Computed values

Q: What does PBE give for a (100)-oriented orthorhombic RuB2 surface (thickness t = 11.4 Å)?
A: The density of states N(E) averaged over approximately EF ± 0.2 eV is 0.263 states/eV per atom.